{"formula": "LiAgSc2S4", "sg": "I-4", "xc": "DD-r²SCANH", "calculated smallest direct gap [eV]": 4.079}
{"formula": "Sr2RuHgO6", "sg": "C2/m", "xc": "PBEsol", "remark": "without LO-TO splitting", "top optical phonon [cm⁻¹]": 664}
{"formula": "MgP2O6", "sg": "P-31m", "xc": "PET-OMAD-S (machine-learned potential)", "remark": "without LO-TO splitting", "top optical phonon [cm⁻¹]": 887}
{"formula": "LaAl2Si2", "sg": "P-3m1", "case": "under biaxial strain of +1% in the (0001) plane", "xc": "r²SCAN+rVV10", "volume [Å³ per atom]": 21.9}
{"formula": "F", "sg": "C2/m", "xc": "PBEsol+D3(BJ)", "lowest optical phonon at the zone centre (negative if imaginary) [cm⁻¹]": 76.14}
{"formula": "La3AuS6", "sg": "P-1", "xc": "PBEsol", "remark": "without LO-TO splitting", "top optical phonon [cm⁻¹]": 342}
{"formula": "ReGa", "sg": "P213", "xc": "PET-OMat-S (machine-learned potential)", "volume [Å³ per atom]": 15.0}
{"formula": "AgGa2BiTe2", "sg": "I-4m2", "xc": "PBE0+SOC", "volume [Å³ per atom]": 31.4}
{"formula": "Sc2O", "sg": "P63mc", "xc": "r2SCAN", "density of states within about 0.2 eV of the Fermi level [states/eV per atom]": 0.877, "Drude plasma energy (mean over directions) [eV]": 2.855, "Drude plasma energy (in the basal plane) [eV]": 2.990, "Drude plasma energy (along c) [eV]": 2.565, "resistivity times mean free path, ρλ (mean over directions) [10⁻¹⁶ Ω m²]": 13.96, "resistivity times mean free path, ρλ (in the basal plane) [10⁻¹⁶ Ω m²]": 13.38}
{"formula": "H3BOF4", "sg": "P-1", "case": "4.5 GPa", "xc": "DD-r²SCANH", "calculated band gap [eV]": 14.92}
{"formula": "MgCdZn2Te4", "sg": "P-42m", "xc": "PET-MAD-S 1.6+D3(BJ) (machine-learned potential)", "shear modulus (Hill average) [GPa]": 18.22, "Young's modulus (Hill average) [GPa]": 48.02, "elastic constant C11 [GPa]": 57.59, "elastic constant C12 [GPa]": 35.86, "elastic constant C13 [GPa]": 36.35, "elastic constant C33 [GPa]": 62.63}
{"formula": "Rb3BAs2", "sg": "C2/c", "case": "1.5 GPa", "xc": "PET-MAD-S 1.6 (machine-learned potential)", "remark": "without LO-TO splitting", "top optical phonon [cm⁻¹]": 1026}
{"formula": "MgScNO", "sg": "Pmma", "xc": "r2SCAN", "energy of formation [eV per atom]": -2.46}
{"formula": "Tl2SCl4IBr", "sg": "I4mm", "case": "using the Cs2SCl4IBr cell parameters", "xc": "PBEsol", "lowest optical phonon at the zone centre (negative if imaginary) [cm⁻¹]": -38.06}
{"formula": "Ir3In", "sg": "Pm-3m", "xc": "optB86b-vdW", "volume [Å³ per atom]": 15.6}
{"formula": "K2SiH6", "sg": "P-3m1", "xc": "rMS-RPBEl", "volume [Å³ per atom]": 14.5}
{"formula": "ZrOHI", "sg": "R-3m", "case": "8 GPa", "xc": "r²SCAN+D3(BJ)-ATM", "volume [Å³ per atom]": 14.4}
{"formula": "CuAlSSe", "sg": "Cc", "xc": "WC", "remark": "doubtful: it includes the strain energy of another functional's geometry", "energy of formation [eV per atom]": -0.72}
{"formula": "RbK2TlI4", "sg": "P2/m", "xc": "rSCAN", "remark": "doubtful: it includes the strain energy of another functional's geometry", "energy of formation [eV per atom]": -1.57}
{"formula": "Ge7S2SeTe4", "sg": "R3m", "xc": "PBEsol", "calculated band gap [eV]": 0.21}
{"formula": "CsHF", "sg": "C2/m", "xc": "r2SCAN", "remark": "doubtful", "lowest optical phonon at the zone centre (negative if imaginary) [cm⁻¹]": 34.35, "mean electronic relative permittivity": 2.061, "long-wavelength refractive index (mean over directions)": 1.435}
{"formula": "TaW2Ti", "sg": "Pm", "xc": "HSE12s", "volume [Å³ per atom]": 16.4}
{"formula": "Ba5Ca3Cd2", "sg": "P1", "xc": "r²SCAN+D3(BJ)", "volume [Å³ per atom]": 45.3}
{"formula": "MgBeZn2O4", "sg": "I-42m", "xc": "r2SCAN", "mean electron mass [electron masses]": 0.32}